Task: estimate the SevenNet-0 (machine-learned potential) result for PbZnTe2 [C2/m].
Answer: lowest optical phonon at the zone centre (negative if imaginary) -75.36 cm⁻¹

Task: estimate the HSE06 result for BaK2GeSSe3 [P1] (remark: doubtful).
Answer: electron effective mass 0.34 m_e

Task: estimate the PBEsol result for InGa3N3Sb [Cm] (+2.4% biaxial strain in (001), no Poisson relaxation) (remark: doubtful).
Answer: density of states within about 0.2 eV of the Fermi level 0.150 states/eV per atom and energy relative to the unstrained cell 8.042 meV/atom

Q: What does HSE06 give for Cd3Zn3SeTe5 [P2/m] (at a pressure of 1.5 GPa)?
A: The calculated band gap is 0.00 eV.

Q: What does r2SCAN+rVV10 give for C4H5NO3 [P212121] (at a pressure of 3 GPa)?
A: The calculated smallest direct gap is 4.470 eV.

Q: What does PBEsol give for Cr2Pd3Pt3 [Fmmm] (ferromagnetically ordered)?
A: The density of states within about 0.4 eV of the Fermi level is 1.141 states/eV per atom, the spin polarisation near the Fermi level is 56.48 % and the largest spin moment on one atom is 2.684 μB.

Q: What does PBEsol give for Pb2Mg6Se4Te3S [Fmm2] (-3% biaxial strain in the (001) plane)?
A: The volume is 30.3 Å³/atom.

Q: What does r2SCAN give for Fe3InSn2 [P6/mmm] (at a pressure of 12 GPa)?
A: The density of states within about 0.4 eV of the Fermi level is 0.375 states/eV per atom and the largest spin moment on one atom is 2.206 μB.

Q: What does PET-MAD-S 1.6+D3(BJ) (machine-learned potential) give for C8H7BrO2Ru [P-1] (at a pressure of 6 GPa) (remark: without LO-TO splitting)?
A: The highest zone-center phonon is 3337 cm-1.

Q: What does PBEsol give for UPdSb2 [P4/nmm] (+3% biaxial strain in (001), no Poisson relaxation)?
A: The magnetic moment is 0.00 μB/atom.

Task: estimate the B3LYP result for LaTlSeTe [P-6m2].
Answer: calculated band gap 2.59 eV

Q: What does r2SCAN+D3(BJ) give for C6Cl2P2S4 [P21/c]?
A: The volume is 20.0 Å³/atom.

Task: estimate the EAM (force field) result for Ni2AgAl5 [Imm2] (remark: doubtful: it relaxed to a cell whose proportions differ from the given one's by over 8%).
Answer: volume 15.5 Å³/atom

Task: estimate the PBEsol result for ordered Ti0.5Hf0.5N [R-3m].
Answer: volume 10.4 Å³/atom

Q: What does HISS give for MnPt2Cd [P4/mmm]?
A: The density of states within about 0.4 eV of the Fermi level is 0.236 states/eV per atom and the largest spin moment on one atom is 4.518 μB.

Task: estimate the r2SCAN result for FeSb2O6 [P42/mnm].
Answer: magnetic moment 0.46 μB/atom